DFT results

Sr2NbZrO6 in P4/mmm was studied in PW91, where its density of states within about 0.2 eV of the Fermi level equals 0.226 states/eV per atom. Within DFT-PBEsol, BiHgS2 in No. 156 is found to have a density of states within about 0.2 eV of the Fermi level of 0.540 states/eV per atom and a mean Fermi velocity of 3.259 10⁵ m/s. Within DFT (r2SCAN), B2FeMn in No. 38 is found to have a density of states within about 0.2 eV of the Fermi level of 0.405 states/eV per atom, a mean Fermi velocity of 4.018 10⁵ m/s, a spin polarisation near the Fermi level of -15.19 % and a largest spin moment on one atom of 2.502 μB. Within r2SCAN+D3(BJ), a sheet of Hf4SSeTe6 is found to have a density of states within about 0.2 eV of the Fermi level of 0.147 states/eV per atom. Within DFT-PBE, In5N2Sb3 in No. 119 (under biaxial strain of -0.8% in the (001) plane) is found to have a density of states within about 0.2 eV of the Fermi level of 0.395 states/eV per atom, an energy relative to the unstrained cell of 0.539 meV/atom and a mean in-plane stress, positive in tension of -0.323 GPa. Sn3Ge2 in P4/mbm (+0.5% uniaxial strain along [110]) was studied in DFT (LDA), where its density of states within about 0.2 eV of the Fermi level equals 0.470 states/eV per atom, its energy relative to the unstrained cell equals 0.094 meV/atom and its uniaxial stress, positive in tension equals 0.257 GPa. A freestanding sheet of Cl8CuMg3 (in-plane εxx = εyy = +0.8%) was studied in DFT-PBE, where its density of states within about 0.2 eV of the Fermi level equals 0.373 states/eV per atom, its spin polarisation near the Fermi level equals -98.46 %, its largest spin moment on one atom equals 0.527 μB, its energy relative to the unstrained cell equals 0.475 meV/atom and its mean in-plane stress, positive in tension equals 0.374 N/m. Within DFT-PBEsol, La2CoHfO6 in Fm-3m (remark: not the ground state; doubtful: the run may have ended in a false, metastable or unconverged electronic or spin state) is found to have a density of states within about 0.2 eV of the Fermi level of 0.547 states/eV per atom, a spin polarisation near the Fermi level of -75.77 % and a largest spin moment on one atom of 2.490 μB. ordered Ga0.25In0.75N in No. 25 was studied in DFT-PBE (remark: doubtful), where its density of states within about 0.2 eV of the Fermi level equals 0.012 states/eV per atom. Hf2Ta2NbC5 in R-3m (+2% biaxial strain in the (0001) plane, other dimensions held) was studied in DFT-PBEsol, where its density of states within about 0.2 eV of the Fermi level equals 0.269 states/eV per atom, its energy relative to the unstrained cell equals 19.30 meV/atom and its mean in-plane stress, positive in tension equals 13.27 GPa. Within WC, PdNi2 in Immm is found to have a density of states within about 0.2 eV of the Fermi level of 1.708 states/eV per atom, a mean Fermi velocity of 2.320 10⁵ m/s, a spin polarisation near the Fermi level of -82.61 % and a largest spin moment on one atom of 0.771 μB. Within DFT-PBEsol, SnGe in I212121 (-2.4% biaxial strain in the (001) plane, other dimensions held) is found to have a density of states within about 0.2 eV of the Fermi level of 0.046 states/eV per atom, an energy relative to the unstrained cell of 13.74 meV/atom and a mean in-plane stress, positive in tension of -3.243 GPa. Within DFT (r2SCAN), LaLi in Pm-3m (on the lattice of LaMg) is found to have a density of states within about 0.2 eV of the Fermi level of 1.530 states/eV per atom and a mean Fermi velocity of 3.382 10⁵ m/s. AlMo3W2 in No. 6 (under biaxial strain of -1% in the (100) plane) was studied in TPSS, where its density of states within about 0.2 eV of the Fermi level equals 0.528 states/eV per atom. Within DFT-PBEsol, LuO6Pb2V in No. 123 is found to have a density of states within about 0.2 eV of the Fermi level of 0.165 states/eV per atom. Ag3Ni3Sn2 in No. 6 (under biaxial strain of +2% in the (001) plane) was studied in DFT (LDA), where its density of states within about 0.2 eV of the Fermi level equals 0.528 states/eV per atom, its energy relative to the unstrained cell equals 8.727 meV/atom and its mean in-plane stress, positive in tension equals 4.385 GPa.